First-principles data

crystal, space group, case, functional, surface energy [J/m2]
CuBiO3, P21/c, "(001) surface, 4.2 Å film", MACE-MPA-0 (machine-learned potential), 0.3
Sc4CoSb, C2/c, "(010) surface, 12.2 Å film", r2SCAN+rVV10, 1.0